{"compound": "MgK₃Cl₅", "space_group": "I4/mcm, tetragonal", "method": "r²SCAN+rVV10", "calculated Eg [eV]": 5.11}
{"compound": "ZrCu₃Fr₂F₁₂", "space_group": "R-3m, rhombohedral", "method": "hybrid DFT (HSE06)", "calculated Eg [eV]": 4.70}
{"compound": "C₈H₆Br₂O₂", "space_group": "P2₁/c, monoclinic", "method": "hybrid DFT (HSE06)", "calculated Eg [eV]": 4.01}
{"compound": "LiSrLa3MnO8", "space_group": "Amm2", "method": "hybrid DFT (HSE06)", "calculated Eg [eV]": 3.61}
{"compound": "Sc₂O", "space_group": "P-3m1, trigonal", "method": "hybrid DFT (HSE06)", "calculated Eg [eV]": 0.00}
{"compound": "AuBiBaTe₃", "space_group": "P2₁/m, monoclinic", "method": "hybrid DFT (HSE06)", "calculated Eg [eV]": 0.95}
{"compound": "Zn₃Ni₁₂Nb", "space_group": "P4/mmm, tetragonal", "method": "DFT (r2SCAN)", "calculated Eg [eV]": 0.00}
{"compound": "SrBa₂SiO", "space_group": "P4/mmm, tetragonal", "method": "hybrid DFT (HSE06)", "calculated Eg [eV]": 0.00}
{"compound": "PuNpU₂S₄", "space_group": "P-1, triclinic", "method": "hybrid DFT (HSE06)", "calculated Eg [eV]": 0.00}
{"compound": "Y₂NBr₃", "space_group": "C2/m, monoclinic", "method": "hybrid DFT (HSE06)", "calculated Eg [eV]": 2.83}
{"compound": "K8Pd3H8", "space_group": "C2/m", "method": "DFT (r2SCAN)", "calculated Eg [eV]": 1.01}
{"compound": "C₅H₉GdN₂O₈", "space_group": "C222₁, orthorhombic", "method": "hybrid DFT (HSE06)", "calculated Eg [eV]": 6.38}